r²SCAN-D4//ωB97X-D3(BJ) predicts that the gas-phase electron–C2F5Br collision process yielding the CF3CFBr⁺ fragment ion, a neutral F atom and 2 free electrons (parent molecule: bromopentafluoroethane) has a reaction threshold energy from thermochemistry at 0 K of 13.65 eV.

harmonic transition-state theory on RPBE//rev-vdW-DF2 predicts that Al(CH3CH(CH2)CH3)2Cl* → Al(CH3CH(CH2)CH3)2* + Cl* on the Al/Rh-terminated RhAl(110) surface (remark: an adsorbate has partly split) has a log10 of the forward rate coefficient in s⁻¹ at 200 °C of 11.7, a log10 of the forward rate coefficient in s⁻¹ at 300 °C of 11.9 and a log10 of the forward rate coefficient in s⁻¹ at 400 °C of 12.0.

DFT (PBEsol) gives the band of the antisymmetric N-H stretch of NH2 bonded to Hf (one mode per cell) at the reacting site after the step N-HfCl3* + NH3 → N-HfCl2(NH2)* + HCl (earlier: HfCl4 binds at N-H and loses Cl as HCl) on β-phase Si3N4 (0001) surface with areal densities of 6.0 NH2/nm² and 6.0 NH/nm² (supercell cross-section 1.5 nm²) (remark: not checked against measurements; the product may have lower forms; rough, from few k-points) an IR band intensity per simulation cell (sum over both field directions parallel to the surface) of 0.4 km/mol.

PBEsol ΔSCF on r²SCAN+rVV10 geometries predicts that a surface Ta atom (bonded to 5 N, and to Br of the adsorbate; 0.5 Å below the adsorbate-free surface's top heavy atom) beside reacted HBr (split into Br (on Ta) and H (on Ta)) on adsorbate-free cubic-phase TaN(100) with structural distortion (0.65 nm⁻² coverage) (remark: its lab check passed, but had no case like this; the thin slab distorts; the surface is metastable, as it has a lower form; the slab is probably too thin, so it may be 0.4 eV off; its calibration, in a metal, may not carry over; other products may be lower) has a Ta 4f7/2 binding energy (referenced to the Fermi level, calibrated to one measured line) of 23.80 eV.